DFT results

monoclinic hafnium(IV) oxide (P2<sub>1</sub>/c), Nb<sub>Hf</sub>–C<sub>O</sub> complex, charge 0, spin 1/2, on the O site with 4 Hf at a mean 2.20 Å, about C1 symmetry, nucleus: O with 3 Hf at 2.12 to 2.26 Å and 1 Nb at 2.30 Å, 2.61 Å from the atom with the most spin by HSE (remark: this charge is never the stable one) → ¹⁷O Fermi contact term -16.0 MHz, anisotropic part b of the ¹⁷O hyperfine interaction (A∥ = a<sub>iso</sub> + 2b) -4.75 MHz, oxygen-17 quadrupole coupling constant (QCC) -1.51 MHz, quadrupolar asymmetry parameter η<sub>Q</sub> 0.49, integrated spin magnetization in the atom's Voronoi volume 0.030 electrons, s-orbital spin population in the atom's PAW sphere 0.002 electrons